wurtzite SiC, antisite C on the Si sublattice (C_Si), under the most favorable growth conditions for the defect by r2SCAN with HSE06 band edges -> ΔEf(q = 0) with the Fermi energy at the VBM 3.27 eV, ΔEf(q = -1) with the Fermi energy at the VBM 7.00 eV, ΔEf(q = -2) with the Fermi energy at the VBM 10.47 eV
Sr2YOsO6 (P21/c), (10-1) surface, ending in O over O and O, from the bulk band edges by HSE06 hybrid DFT -> IP 5.32 eV